Calculated properties

Task: estimate the r2SCAN+rVV10 shifted to the HSE06 gap result for monoclinic ThCe₂Sr₃P₆ (space group C2/m).
Answer: refractive index at long wavelengths 3.38, electronic permittivity 11.4, refractive index at 589 nm 3.40, birefringence at long wavelengths 0.364, birefringence at 589 nm 0.726 and onset of direct absorption at 1 per μm 1.48 eV

Q: What does r2SCAN give for tetragonal Mg₂Na₃F₇ (space group I4/mmm)?
A: The hole mass (in the ab plane) is 8.0 m_e and the hole mass (along c) is 4.9 m_e.

Q: What does r2SCAN + spin-orbit coupling give for Mn17Fe12 (space group I-43m)?
A: The spin magnetisation is 0.18 T.

Task: estimate the r2SCAN + spin-orbit coupling result for MnTaVO6 (space group P-31c).
Answer: magnetic anisotropy constant -0.18 MJ/m³ and magnetic anisotropy energy -0.11 meV per magnetic atom